Calculated properties

1. NaO in #194: HSE06 computed band gap 3.89 eV